Computed values

formula; symmetry; system; functional; result
RbAgGaF5; Pmmm; -; r2SCAN; "lowest optical-branch frequency at the BZ center (negative for an imaginary mode) 18.83 cm-1; mean high-frequency relative permittivity 2.181; polarization-averaged long-wavelength refractive index 1.477"
Mo2Si3C5; R3m; -1% [0001] uniaxial strain; PBEsol; lowest optical-branch frequency at the BZ center (negative for an imaginary mode) 70.05 cm-1
NiPtH6; R-3; -; r2SCAN; lowest optical-branch frequency at the BZ center (negative for an imaginary mode) 160.1 cm-1
SrAg2Sn3; P6/mmm; -; r2SCAN; lowest optical-branch frequency at the BZ center (negative for an imaginary mode) 17.47 cm-1
pyrochlore Lu2V2O7; Fd-3m; +1.2% [110] uniaxial strain; PBEsol; lowest optical-branch frequency at the BZ center (negative for an imaginary mode) -317.7 cm-1
Sc2N; P-3m1; -; PBEsol; "lowest optical-branch frequency at the BZ center (negative for an imaginary mode) 212.1 cm-1; phonon-induced electrical resistivity parallel to the basal plane at 300 K 26.55 micro-ohm cm; phonon contribution to the c-axis resistivity at 300 K 45.17 micro-ohm cm; electron-phonon coupling strength λ 0.320; electronic MFP λe (T = 300 K) 4.402 nm"
bismuth antimonate; I4_1/a; -; SG4; lowest optical-branch frequency at the BZ center (negative for an imaginary mode) 51.32 cm-1
ordered HgSe0.5Te0.5; R3m; -; SG4; lowest optical-branch frequency at the BZ center (negative for an imaginary mode) 17.95 cm-1